DFT results

formula & space group & case & method & remark & result \\
\hline
rhombohedral Rb₂Ni₉In₁₁ & R-3m & - & r2SCAN+rVV10, for its lowest face & - & specific surface energy 0.14 J/m² \\
tetragonal BaMg₂Al₂N₄ & P4/m & - & r2SCAN & - & volume per atom 12.9 Å³/atom \\
orthorhombic ThH₂S & Pmmn & (101) surface plane & r2SCAN & - & surface energy per unit area 0.87 J/m² \\
monoclinic Cu₂BeSiSe₂S₂ & C2 & (30-1) surface plane, slab: large & the study of adsorption in HSE06+D4 (starting from r2SCAN's structures) & - & E_ads of CO (HSE06+D4) -0.73 eV \\
trigonal In₂Ti₈N₉ & P-3m1 & no spin & r2SCAN & - & volume per atom 11.1 Å³/atom \\
rhombohedral Na₃LiSi₃B₉ & R-3m & - & HSE06 & - & calculated lowest direct bandgap 2.03 eV \\
RaCl2 & Pnma & - & r2SCAN+rVV10 & - & E_form -2.97 eV/atom \\
trigonal InCrNbO₇ & P-3 & - & G0W0 from r2SCAN & - & calculated QP gap at the G0W0 level 3.79 eV \\
monoclinic Ag₂HgSnSe₂S₂ & C2 & neutral vacant Ag site (VAg), Ag-rich & r2SCAN+rVV10 & - & formation energy 0.59 eV \\
BaPtSe3 & Pnma & - & r2SCAN & - & net magnetization 0.00 Bohr magnetons per atom \\
GdWN3 & Pna21 & - & r2SCAN & - & ρ_calc 10.40 g/cm3; E_hull (compound itself excluded from the hull) 5 meV atom⁻¹; cohesion energy 6.43 eV/atom \\
CaMn(BO3)2 & R-3 & - & HSE06 & the magnetic order is undecided & net magnetization 0.00 Bohr magnetons per atom \\
monoclinic K₂MoO₃S & C2/m & - & r2SCAN & - & G-modulus 8 GPa; Young's modulus E 21 GPa \\
ScHf4TaO12 & Cmm2 & - & HSE06 & - & ρ_calc 8.46 g/cm3; E_hull (compound itself excluded from the hull) 36 meV atom⁻¹ \\
monoclinic Hf₃Mo₉N₁₆ & P2/m & O as a dilute alloying solute & r2SCAN & - & E_sol(O_N) at the solubility limit 1.00 eV; O_N defect relaxation volume ΔV_rel 1.6 Å^3 \\
cubic Cu₃Zn₄ & I-43m & - & r2SCAN & - & net magnetization 0.00 Bohr magnetons per atom \\